Formula & Space group & System & Functional & Remark & Result \\
\hline
orthorhombic Sn₂Cu₃Au₃ & No. 38 & neutral H interstitial defect (Hᵢ), calculated in a cell of 32 atoms & r2SCAN & - & density of states within about 0.4 eV of the Fermi level 0.256 states/eV per atom \\
tetragonal Al₃Co₃TaTi & No. 115 & neutral antisite Ti on the Ta sublattice (TiTa), calculated in a cell of 32 atoms & PBEsol & - & density of states within about 0.4 eV of the Fermi level 1.025 states/eV per atom; spin polarisation near the Fermi level -0.27 %; largest spin moment on one atom 0.126 μB \\
Pt8In2As & P4/mmm & Ag substituting for Pt (site 3 of 3), 6.25% Ag & revTPSS & - & density of states within about 0.4 eV of the Fermi level 0.364 states/eV per atom \\
V6FeNi & Pm-3 & Mn substituting for Fe, 1 in 4 & revTPSS & - & density of states within about 0.4 eV of the Fermi level 1.004 states/eV per atom \\
NiO & Fm-3m & Al substituting for Ni, 6.25% Al & PBEsol & not the ground state; doubtful: the cells may be in different spin or electronic states, so their differences needn't come from the stated change & density of states within about 0.4 eV of the Fermi level 0.848 states/eV per atom; spin polarisation near the Fermi level -25.43 %; net spin moment of the cell 15.24 μB; largest spin moment on one atom 1.386 μB \\
Ni & - & Fe at a substitutional site (FeNi), 1 out of 27 & PBEsol & - & density of states within about 0.4 eV of the Fermi level 1.372 states/eV per atom; spin polarisation near the Fermi level -64.86 %; net spin moment of the cell 19.58 μB; largest spin moment on one atom 2.735 μB \\
orthorhombic MoWSi₄ & No. 67 & - & PBEsol & - & density of states within about 0.4 eV of the Fermi level 0.118 states/eV per atom \\
ScIrAs & P-62m & - & vdW-DF-cx & - & density of states within about 0.4 eV of the Fermi level 0.506 states/eV per atom \\
trigonal MoWNb & No. 156 & Ag at the Mo position (AgMo), with 16.7% silver & PBE & - & density of states within about 0.4 eV of the Fermi level 0.675 states/eV per atom \\
monoclinic MoNb₂WTa₂C₃N₃ & No. 8 & - & r2SCAN+rVV10 & - & density of states within about 0.4 eV of the Fermi level 0.291 states/eV per atom \\
Li2Sn5 & P4/mbm & Bi substituting for Sn (site 2 of 2), 10% Bi & LAK & doubtful & density of states within about 0.4 eV of the Fermi level 0.317 states/eV per atom \\
monoclinic NiIr₂RuSi₈ & No. 10 & - & PBEsol & - & density of states within about 0.4 eV of the Fermi level 0.363 states/eV per atom \\
hexagonal VRuZr & No. 189 & - & r2SCAN & - & density of states within about 0.4 eV of the Fermi level 0.942 states/eV per atom \\
hexagonal WTaTe₄ & No. 187 & - & rev-vdW-DF2 & doubtful & density of states within about 0.4 eV of the Fermi level 0.441 states/eV per atom \\
hP12-WB2 & P63/mmc & neutral B vacancy (site 1 of 3), 48-atom cell & PBEsol & - & density of states within about 0.4 eV of the Fermi level 0.297 states/eV per atom \\
1T-LiTiS2 & P-3m1 & neutral Li-on-Ti antisite, 36-atom cell & RPBE & - & density of states within about 0.4 eV of the Fermi level 0.369 states/eV per atom \\
AuGa & Pnma & - & PW91 & doubtful: the k-mesh, or the interpolation on it, may be too coarse & density of states within about 0.4 eV of the Fermi level 0.287 states/eV per atom \\
orthorhombic WTaN₂ & No. 25 & neutral Ta-site vacancy (VTa) (site 1 of 2), calculated in a cell of 24 atoms & PBE & - & density of states within about 0.4 eV of the Fermi level 0.244 states/eV per atom \\
monoclinic In₂Mg & No. 12 & neutral antisite Mg on the In sublattice (MgIn), calculated in a cell of 27 atoms & r2SCAN+rVV10 & - & density of states within about 0.4 eV of the Fermi level 0.383 states/eV per atom \\
Cu3Sn2Bi & P-3m1 & - & PBE & - & density of states within about 0.4 eV of the Fermi level 0.399 states/eV per atom \\
hexagonal MoTaC₂ & No. 187 & - & LDA & - & density of states within about 0.4 eV of the Fermi level 0.477 states/eV per atom \\
orthorhombic Ni₂W₇Fe & No. 38 & - & PBEsol & - & density of states within about 0.4 eV of the Fermi level 0.685 states/eV per atom; spin polarisation near the Fermi level 9.12 %; largest spin moment on one atom 1.932 μB; energy of mixing from Fe4Ni and W4Ni in the Fmmm structure 58.83 meV/atom \\
cubic AlPdLi₂ & No. 216 & Hg at the Al position (HgAl), 1 out of 8 & SCAN & - & density of states within about 0.4 eV of the Fermi level 0.363 states/eV per atom \\
Hf4Se5Te3 & Cm & P substituting for Se (site 3 of 5), 10% P & optB88-vdW & - & density of states within about 0.4 eV of the Fermi level 0.201 states/eV per atom \\